First-principles data

Cu2MgSiSeTe3 (Cm) by GGA-PBEsol → volume 25.7 Å³ per atom
HfZrBr8 (P2) by HSE06+D3 → volume 34.7 Å³ per atom
PbCuLa (P6_3mc), keeping the LaAgPb lattice by PET-OMAD-S (machine-learned potential) (remark: without LO-TO splitting) → highest zone-center phonon 123 cm⁻¹
PtScMg (Cmcm), biaxial ε∥ = -4.5%, (001) plane by r²SCAN+SOC → density of states within about 0.2 eV of the Fermi level 0.555 states/eV per atom, energy relative to the unstrained cell 43.78 meV/atom, mean in-plane stress, positive in tension -8.541 GPa